DFT results

We ran r²SCAN on Cd7HgS6Se2 in P3m1 and found that its hole effective mass mh* harmonically averaged over directions is 0.308 m_e.
When Mg2Zn3S2Se3 in Imm2, No. 44 (+2% equibiaxial strain in (010), other strain components zero) is calculated with PBEsol, the hole effective mass mh* harmonically averaged over directions is 0.408 m_e, the elastic strain energy is 7.727 meV per atom and the avg. in-plane stress (+ = tension) is 2.651 GPa.
We ran r²SCAN on BeZn3Se4 in P-43m, No. 215 (-1.5% uniaxial deformation along [001]) and found that its hole effective mass mh* harmonically averaged over directions is 0.409 m_e, its elastic strain energy is 0.903 meV per atom and its stress along the uniaxial loading direction (positive for tension) is -0.892 GPa.
When zinc-blende CdSe in F-43m is calculated with AM05, the hole effective mass mh* harmonically averaged over directions is 0.150 m_e. Measurements on CdSe (P63mc) find a hole mass of 0.6 m_e (density-of-states).
We ran r²SCAN on beta-beryllium monoxide (-3% uniaxial deformation along [100]) (remark: doubtful: two programs disagree under PBEsol) and found that its hole effective mass mh* harmonically averaged over directions is 1.814 m_e.
When InAl4N5 in Imm2, No. 44 is calculated with N12 (remark: doubtful), the hole effective mass mh* harmonically averaged over directions is 1.158 m_e.
When Na2LiAg3C6 in R32 is calculated with PBEsol, the hole effective mass mh* harmonically averaged over directions is 1.589 m_e.
We ran r²SCAN on SrZnYTaO6 in F-43m, No. 216 (remark: doubtful) and found that its hole effective mass mh* harmonically averaged over directions is 0.705 m_e.
When In6Al3GaP10 in Pm, No. 6 (biaxial ε∥ = -4.5%, (100) plane) is calculated with r²SCAN, the hole effective mass mh* harmonically averaged over directions is 0.271 m_e, the elastic strain energy is 50.78 meV per atom and the avg. in-plane stress (+ = tension) is -7.937 GPa.
When strontium pyrotantalate in Cmcm, No. 63 is calculated with PBEsol (remark: doubtful), the hole effective mass mh* harmonically averaged over directions is 1.763 m_e.
We ran HSE06+D3(BJ) on C2H6Cd in P21/c (remark: doubtful) and found that its hole effective mass mh* harmonically averaged over directions is 1.790 m_e.
We ran r²SCAN on Cd2SnO4 in Fddd and found that its hole effective mass mh* harmonically averaged over directions is 2.787 m_e and its 50th-percentile optical transition energy is 6.698 eV.
When C6H14Cl2N2O2Zn in P-1, No. 2 (6 GPa) is calculated with r2SCAN+D3(BJ) (remark: doubtful), the hole effective mass mh* harmonically averaged over directions is 4.110 m_e.
When Ca2HfTiO6 in I4/m, No. 87 (1.5 GPa) is calculated with r²SCAN (remark: doubtful), the hole effective mass mh* harmonically averaged over directions is 0.740 m_e.
When NaAgC2N2 in R-3m, No. 166 is calculated with r²SCAN, the hole effective mass mh* harmonically averaged over directions is 2.040 m_e and the 50th-percentile optical transition energy is 7.823 eV.
We ran mBEEF on MgPb2Sn2Te5 in R3m, No. 160 and found that its hole effective mass mh* harmonically averaged over directions is 0.097 m_e.